DFT results

Crystal; Space group; Case; Theory; Volume [Å^3/atom]
TaF4; I4/mmm; -2% biaxial strain in the (001) plane; rVV10; 12.7